DFT results

formula; symmetry; method; remark; theoretical energy band gap [eV]
AgAlTeSe; Cc, No. 9; r²SCAN+rVV10; -; 1.67
Sr3Ti2MoO9; C2/m, No. 12; hybrid DFT (HSE06); -; 0.65
PdTcI6; C2/m, No. 12; r²SCAN+rVV10; -; 0.47
TlHg3F7; C2/m, No. 12; hybrid DFT (HSE06); -; 3.10
NaPuVF6; P-31c, No. 163; hybrid DFT (HSE06); -; 2.70
Al2Se2S; C2/m; hybrid DFT (HSE06); -; 2.83
LaNiIrGe2; I-4m2, No. 119; hybrid DFT (HSE06); -; 0.00
W3CrP8; Cm, No. 8; hybrid DFT (HSE06); -; 0.00
Ra2ZnF6; I4/mmm; hybrid DFT (HSE06); -; 7.07
NdTbBr5; P21/m; hybrid DFT (HSE06); 4f levels left out; 0.89
MnSc2UO8; Cmmm, No. 65; hybrid DFT (HSE06); -; 2.79
K2SrMgCl6; P21/c; hybrid DFT (HSE06); -; 6.84
Mg2PuN3; Pnma; hybrid DFT (HSE06); -; 2.26
Ba2PdAu3Ge4; P-4m2, No. 115; DFT (r2SCAN); -; 0.00
Li3Fe2(AsO4)3; P21/c, No. 14; hybrid DFT (HSE06); -; 4.02
Cs2UNp2S6; C2/m; r²SCAN+rVV10; -; 0.27
CsRb2K2P4; C2/m, No. 12; hybrid DFT (HSE06); -; 0.57
BaCaZr2O6; Imm2; hybrid DFT (HSE06); -; 5.25
potassium tetrafluorobromate (KBrF4); I4/mcm, No. 140; hybrid DFT (HSE06); -; 5.11
Na2U2ZrS6; C2/m; hybrid DFT (HSE06); -; 0.21
europium chlorapatite (Eu5(PO4)3Cl); -; hybrid DFT (HSE06); -; 2.97
K3AgCu2F9; P-1, No. 2; r²SCAN+U; -; 0.71
RbCoNpN3; P-1, No. 2; hybrid DFT (HSE06); -; 0.99
AuTaS2; P-6m2, No. 187; hybrid DFT (HSE06); -; 0.00
Mg2Au6ZnAl; P-1, No. 2; DFT (r2SCAN); -; 0.00
Sr6Cu(CN2)2N3; P21/c, No. 14; hybrid DFT (HSE06); -; 2.32
chromium nitride (CrN); P-6m2, No. 187; hybrid DFT (HSE06); -; 0.00
Mg5Pd6Bi; Cmmm, No. 65; DFT (r2SCAN); -; 0.00
Y2Pt5Cu2Au; P4/mbm, No. 127; DFT (r2SCAN); -; 0.00
TiMnCo2Ir2In2; P-4m2, No. 115; DFT (r2SCAN); -; 0.00
C2H5Cd2N5O8S2; P-1, No. 2; hybrid DFT (HSE06); -; 4.18
palladium sulfite (PdSO3); P21/m, No. 11; hybrid DFT (HSE06); -; 2.37